transition-state structure for H diffusing into the Pd(111) slab, most weakly bound H adatom at a coverage of 10.1 atoms/nm² (6 per cell), the rest remaining adsorbed, between its most stable surface site and its most stable subsurface site within 2.15 Å of the surface; rev-vdW-DF2; maximum displacement of a substrate atom due to all H atoms in the supercell: 0.12 Å; host-lattice strain energy per cell due to all H atoms: 0.15 eV
Mn diffusion along the Cu(111)/Ti(0001) coincidence interface, 4:3 surface unit cells, twist angle 30°, in-plane strain in Ti of -0.6% and -0.6%; RPBE (remark: the same calculation in r2SCAN missed its lab check; an idealized interface); ΔE_sub of Mn relative to the most stable Mn state there: 0.00 eV; energy of the Mn–vacancy complex on Cu sites above the most stable Mn configuration there: 0.65 eV
4H-SiC, interstitial fluorine atom paired with a sulfur atom occupying a carbon lattice site, lowest formation energy configuration for each q; HSE06 (remark: a charge isn't stable at this strain; not checked against measurements); ε(0/-1) − E_VBM at -2% biaxial (001) strain: 3.040 eV
trimethylsilylated α-cristobalite SiO2(101) (2.4 OSiMe3/nm², 2.4 OH/nm²), N atom (in a molecule with no bond to the surface; bonded to 2 H and N; accepting an H bond from O) of intact adsorbed N2H4, coverage 0.61 × 10¹⁴ cm⁻²; r²SCAN ΔSCF on r²SCAN+rVV10 geometries (remark: not checked against measurements; one of several forms of this termination); N 1s core-electron binding energy shift (ΔCEBE) relative to N bound to 2 H and N in an isolated N2H4 molecule: -0.96 eV; initial-state N 1s binding energy shift with respect to N bound to 2 H and another N in gaseous N2H4: 0.47 eV; N 1s BE shift due to final-state effects (ref. N bound to 2 H and N in N2H4 vapour): -1.43 eV
rearranged form of fluorinated monoclinic HfO2(-111), with F, then modified (O replaced by 2 F: 4.6 per nm²), recoil ejection of HfF4 from the surface, kick along the outward normal to the group HfF4 as a whole with ligands that it shared with its neighbours, which has 2 Hf-F and 2 F-Hf bonds to the surface and whose Hf lies 1.26 Å below the highest atom, 1.31 nm² cell at 0 K; r²SCAN molecular dynamics (remark: not checked against measurements); estimated final outward KE of escaped HfF4 following a recoil of 4.487 eV: 0.31 eV; estimated final outward KE of escaped HfF4 following a recoil of 5.099 eV: 0.77 eV; estimated final outward KE of escaped HfF4 following a recoil of 8.498 eV: 4.40 eV
zircon (ZrSiO4), oxygen divacancy, charge -1, spin 1/2, about C2 symmetry, nucleus: Si with 3 O at 1.68 to 1.69 Å, 3.32 Å from the atom with the most spin, mean of 2 alike; DD-PBE0 on HSE06 geometries (remark: this charge is never the stable one; the isotropic part lacks core polarization); isotropic hyperfine constant a(²⁹Si): 44.0 MHz; b(²⁹Si) (A∥ = a + 2b): 1.51 MHz
gallium nitride GaN, arsenic atom occupying a nitrogen lattice site paired with an arsenic atom occupying a nitrogen lattice site, net magnetization 0 μB (q = +2), 1 μB (q = +1); DD-r²SCAN (remark: such values missed their lab check); energy released on relaxing charge state +2 from the equilibrium geometry of charge state +1 to its own: 0.83 eV; Huang-Rhys parameter for charge state +2, from the relaxed geometry of charge state +1: 30; effective harmonic phonon energy of the q = +2 potential energy curve in the +2/+1 configuration coordinate diagram: 24 meV; energy released on relaxing charge state +1 from the equilibrium geometry of charge state +2 to its own: 1.03 eV; Huang-Rhys parameter for charge state +1, from the relaxed geometry of charge state +2: 43; effective harmonic phonon energy of the q = +1 potential energy curve in the +2/+1 configuration coordinate diagram: 21 meV
theta-Al2O3, magnesium atom occupying an aluminum lattice site paired with a hafnium atom occupying an aluminum lattice site, charge -1, spin 1/2, on the Al site with 6 O at a mean 1.93 Å and the Al site with 6 O at a mean 1.93 Å, about C1 symmetry, nucleus: Hf with 6 O at 2.05 to 2.26 Å, part of the defect and with the most spin; DD-PBE0 on HSE06 geometries (remark: hardly checked against measurements for such a metal; the orbital term is left out, and may be large; the isotropic part lacks core polarization); isotropic hyperfine coupling constant of ¹⁷⁷Hf: 209 MHz; axial part (A∥ − A_iso)/2 of the ¹⁷⁷Hf hyperfine tensor: -10.9 MHz
Si0.5Ge0.5(100)-2×1 capped with one Cl per dimer atom, etch step (*Ge)2(*GeCl)SiCl + Cl(g) → (*Ge)2SiCl2 + *GeCl• (Cl• breaking the Si-Ge dimer bond, from the Si side), initial bond lengths at one Si site: Si–Cl 2.04 Å, Si–Ge 2.38, 2.39, 2.46 Å, cell area 1.22 nm²; HSE06-D3(BJ)//r²SCAN+rVV10 (remark: this method missed its lab check on barriers; its electronic state is in doubt; one random arrangement of the alloy; semilocal DFT tends to lower or remove radicals' barriers); activation energy referenced to the starting configuration of the path: -0.02 eV; reverse activation energy: 0.46 eV
organosilicate glass (SiCOH) with one methyl group to each Si (modelled as Si22C22O33H66), reaction Si-O + CH3OH → Si-OCH3 + H-O of one molecule with one Si-O bond, lowest found in a search over such bonds; rev-vdW-DF2 on r²SCAN+rVV10 geometries (remark: the same calculation in r2SCAN+rVV10 missed its lab check on reaction energies; the glass is a bond-switching model); E(product) − E(empty glass) − E(free molecule): -0.42 eV
a-InZnO (In:Zn = 1:2), O atom (neighbours Zn at 1.92 Å (which has 4 O), Zn at 1.95 Å (4 O), Zn at 1.96 Å (4 O), Zn at 2.01 Å (4 O)), non-defective cell, melt-quench realization 2, spectrum broadened by 1 eV, photon energies calibrated using the experimental ZnO peak; r²SCAN with half a core hole (remark: such values missed their lab check; a learned potential made the glass); leading-edge position of the O K-edge XAS at σ_abs = 0.25 Mb: 532.09 eV; normalized first moment of the O K-edge XAS spectrum over 528–548 eV: 538.99 eV; oxygen K-edge absorption peak energy (1st of 4 peaks): 535.0 eV; O K-edge absorption peak energy (2nd of 4 peaks): 537.3 eV; energy of the 3rd of 4 absorption maxima at the oxygen K edge: 541.8 eV; energy of the 4th of 4 peaks in the oxygen K-edge X-ray absorption spectrum: 546.1 eV
Si, interstitial vanadium atom paired with gold at a substitutional site, charge 0, spin 1, about C3v symmetry, nucleus: Si with 4 Si at 2.33 to 2.36 Å, 4.79 Å from the atom with the most spin, mean of 3 alike; HSE06; atomic spin population (Voronoi partitioning): 0.005 electrons; integrated s spin density inside the atomic PAW sphere: 0.003 electrons; l = 1 component of the spin population in the atom's PAW sphere: -0.002 electrons; atomic d spin population ρd (PAW sphere): 0.001 electrons
(111) face of bare rhodium, ordered monolayer of the carboxylic acid C3H6O2 (R-COOH → RCOO* + ½ H2, R = ethyl), 5.36 molecules/nm², 1 per cell; optB88-vdW on rev-vdW-DF2 geometries (remark: this kind of calculation missed its lab check; such changes were mostly too negative; noisy by about 0.05 eV); work-function modification Δϕ due to the coating: -1.65 eV
CHCHCHCCH* → CHCCH* + C2H2* on Co/Si-terminated CoSi2(110); harmonic transition-state theory on rev-vdW-DF2 (remark: this method missed its lab check on barriers); log₁₀ of the forward rate constant kf (s⁻¹) at 200 °C: -4.5; log₁₀ of the forward rate constant kf (s⁻¹) at 300 °C: -1.5; log₁₀ of the forward rate constant kf (s⁻¹) at 400 °C: 0.7; common logarithm of the rate constant of the back reaction in s⁻¹ per site, at 300 °C and unit coverages: 4.4
clean Ge(111) 2×2 surface with Ge adatoms, reaction NH3(g) → NH2* + H* (dissociative adsorption; NH2 goes to the Ge adatom and H to the Ge rest atom) at an adatom and the nearest rest atom (bare Ge and bare Ge), surface supercell of 1.66 nm²; transition-state theory on rev-vdW-DF2//r²SCAN+rVV10 (remark: r2SCAN+rVV10 missed its lab check on barriers); base-10 logarithm of the per-site rate (s⁻¹, per free site) of barrier crossing from the gas at 1 Torr and 300 °C: -1.7; base-10 logarithm of the per-site rate (s⁻¹, per free site) of barrier crossing from the gas at 1 Torr and 400 °C: -1.1; base-10 logarithm of the per-site rate (s⁻¹, per free site) of barrier crossing from the gas at 1 Torr and 500 °C: -0.7; log10 k (s⁻¹) for barrier crossing from the adsorbed state, 300 °C: 5.3; log10 k (s⁻¹) for barrier crossing from the adsorbed state, 400 °C: 6.2; log10 k (s⁻¹) for barrier crossing from the adsorbed state, 500 °C: 6.9
rutile SnO2 (space group P42/mnm), Ga on Sn's site next to Sb on Sn's site, charge +1, spin 1/2, about Cs symmetry, nucleus: Sn with 6 O at 2.00 to 2.18 Å, 2.18 Å from the atom with the most spin; DD-PBE0 on HSE06 geometries; atomic spin population (Voronoi partitioning): -0.006 electrons